Simulation summary

rev-vdW-DF2//r2SCAN+rVV10 run on otherwise H-capped GaN(0001) (in-plane strain ε = −3.0%), reaction NH3(g) + CH3* → NH2* + CH4(g) (exchange with a surface group; the molecule's H atom bonds to the surface group's C atom, and the rest of the molecule stays on the surface) at a surface Ga atom, 0.75 ML H coverage, H on an adjacent Ga, 0.99 nm² surface cell (remark: not checked against measurements; includes a rearrangement after desorption) finished: desorption energy of the gas-phase product = -0.32 eV
RPBE//r2SCAN+rVV10 run on chlorine-passivated Si0.5Ge0.5(100)-2×1 surface with a single Cl bonded to every dimer atom, etch step (*Si)SiCl3 + *Ge-Cl → *Si-*Ge + SiCl4(g), where the two that stay were already bonded before the step (SiCl4 leaving, with a neighbour's Cl; once the site has reacted with 2 Cl2), initial-state bond distances at the Si site: 2.05, 2.05 and 2.06 Å to Cl, 2.46 Å to another Si, with the 2.46 Å bond breaking, surface cell of 1.22 nm² (remark: r2SCAN+rVV10 missed its lab check on desorption; includes a rearrangement after desorption; includes the strain of a crowded layer; may include the relief of strain in an etched pit; one random arrangement of the alloy) finished: desorption energy E_des of the volatile product = -1.20 eV
HSE06-D3(BJ)//r2SCAN+rVV10 with a ωB97M-V cluster correction run on hydroxylated α-quartz SiO2(10-10) with 7.6 vicinal silanols nm⁻², etch step (*O)3Si(OH) + HF(g) + H2O(g) → (*O)2SiF(OH) + *OH + H2O(g) (HF breaking the Si-O back bond, with H2O as the proton's relay), computational cell spanning 1.31 nm² in the surface plane (remark: not checked against measurements; a better way to the gas may need less) finished: desorption energy E_des of the volatile product = 0.44 eV
rev-vdW-DF2//r2SCAN+rVV10 run on β-ZrF4 (-111) facet, ligand transfer F* + SOCl2 → Cl* + SOFCl, which hands Cl to a top Zr atom (originally bonded to 6 F), simulation cell with a 1.80 nm² cross-section parallel to the surface (remark: not checked against measurements; includes a rearrangement after desorption) finished: desorption energy of the volatile product = -0.31 eV
r2SCAN+rVV10 run on Ru(0001) bearing 1.0 terrace I per nm², etch step *RuI + *I → RuI2(g) (the Ru is an adatom, and takes I from the terrace), simulation cell with a 1.01 nm² cross-section parallel to the surface (remark: not checked against measurements; the open-shell product is less sure) finished: desorption energy of the volatile product = 6.10 eV
RPBE//r2SCAN+rVV10 run on clean In0.5Ga0.5As(110), etch step *Ga + *AsH2 + HBr(g) → *Ga-Br + AsH3(g) (HBr turning AsH2 into AsH3, with its Br going to Ga; once the site has reacted with 2 HBr), computational cell spanning 1.46 nm² in the surface plane (remark: not checked against measurements; a better way to the gas may need less; includes a rearrangement after desorption; the alloy is an ordered stand-in) finished: desorption energy E_des of the volatile product = -0.68 eV